Simulation summary

When an In atom (bonded to 5 O; 3.27 Å from the defect) at an O vacancy (charge +2; the missing O was bonded to 1 In, 1 Ga and 1 Zn; nearest metals Zn at 1.8 Å, Ga at 2.0 Å, In at 2.6 Å, In at 3.3 Å and In at 3.4 Å) in amorphous In-Ga-Zn oxide (In:Ga:Zn = 3:1:2) is calculated with HSE06 on r²SCAN geometries (remark: such values missed their lab check, which had only other elements; a learned potential made the glass; the structure isn't a minimum in HSE06), the ¹¹⁵In quadrupole coupling C_Q (eQV_zz/h) is 113 MHz. We ran ωB97M-V//r²SCAN+rVV10 on ZrCl$_{4}$ adsorbed on AlN(10-10) with one OH on each top Al and one H on each top N (coverage 1.08 per nm², intact) (remark: not checked against measurements; the surface is metastable, as it has a lower form) and found that its electronic adsorption energy ΔE$_{ads}$, exothermic negative is -2.55 eV. We ran PBEsol (partly with r²SCAN force constants) + T-matrix on Cr on Si's site in 4H-SiC in P63mc (4H polytype, hexagonal (h) Si site, neutral, 2 unpaired electrons) (remark: not checked against measurements; leaves out scattering by the defect's spin or reorientation; from a small supercell, whose images affect the defect strongly) and found that its lowest frequency of resonant phonon scattering, identified from phase shifts, sharp or broad is 6.6 THz. We ran DD-r²SCAN on a Cr substitutional on Ti in tetragonal SrTiO$_{3}$ (net spin 0 μB at charge +2 and 1 μB at charge +1) (remark: the same atoms are lower as another defect; a lower electronic state was found; depends on the cell's size; may include a distortion of the host itself; such values missed their lab check) and found that its FWHM at 0 K of the luminescence from electron capture by a centre of charge +2 is 0.55 eV. When Pt on Ga's site in zinc-blende GaP in F-43m is calculated with DD-RSH-CAM, the Pt–P nearest-neighbour bond length for charge -2 is 2.30 Å, the Pt displacement from the ideal lattice site, charge state -2 is 0.08 Å, the Pt–P nearest-neighbour bond length for charge -3 is 2.26 Å and the Pt displacement from the ideal lattice site, charge state -3 is 0.03 Å. We ran RPBE on rescaled r²SCAN geometries on interstitial B in Mo2C in Pbcn (most stable site, B next to 6 Mo and 2 C, B taken from α-rhombohedral B) (remark: not checked against measurements) and found that its dissolution energy neglecting zero-point vibrations is 0.68 eV. When a Br atom (bonded to 2 In of the surface) of reacted HBr (split into Br (on In) and H (on O)) on bare (111) surface of cubic bixbyite In$_{2}$O$_{3}$ (coverage 0.56 per nm²) is calculated with r²SCAN+rVV10 (remark: other products may be lower), the shortest Br(adsorbate)–In(surface) bond length is 2.81 Å, the longest adsorbate–surface Br–In bond is 2.96 Å and the height z (z = 0 at the top heavy atom of the adsorbate-free surface) is 1.0 Å. We ran RPBE on rescaled r²SCAN geometries on He trapped at a vacancy of Al in TiAlN2 in I41/amd (He next to 6 N and 4 Al, one Ti atom moved from its own site to a site of Al) (remark: not checked against measurements; the lone vacancy reconstructs, with one Ti atom moved from its own site to a site of Al) and found that its vacancy trapping energy of interstitial helium neglecting zero-point energy (positive when trapping is favorable) is 3.78 eV and its vacancy trap binding energy for the helium interstitial (attraction positive, r2SCAN ZPVE included) is 3.83 eV.